First-principles data

V2MoPd (P4/mmm), (110) surface, 4.3 Å film by GGA-PBEsol => DOS within ~0.2 eV of EF 1.280 states/eV per atom
YPd7 (Fm-3m, #225), neutral hydrogen in an interstitial position, 32-atom cell by r²SCAN (remark: doubtful) => DOS within ~0.4 eV of EF 0.969 states/eV per atom
Ca5LaN4 (C2/m, #12) by PET-OMat-S (machine-learned potential) => lowest zone-centre optic mode frequency (negative when imaginary) 80.14 cm^-1
Zr5Te6 (P-3m1), Lu substituting for Zr (site 1 of 4), 1 in 15 by GGA-PBEsol => substitution energy E_sub -0.16 eV
Cu2AsCl (P3m1, #156), (11-20)-oriented surface, 5.0 Å film by r²SCAN => average nearest-neighbor distance ⟨dNN⟩ 2.307 angstrom, film thickness (nucleus to nucleus) 3.947 angstrom, shortest interatomic distance 2.133 angstrom
ScPd6Ga2 (C2/m, #12), (100)-oriented surface, 7.6 Å film by PET-OMAD-S (machine-learned potential) => surface energy per unit area 1.40 J/m2
MgCd4Se2Te3 (Cm, #8) by r²SCAN+rVV10 => computed energy band gap 1.20 eV
Ba2MnSi3 (Fmmm, #69) by DFT-LDA (remark: doubtful: it includes the strain energy of another functional's geometry) => ΔEf -0.19 eV per atom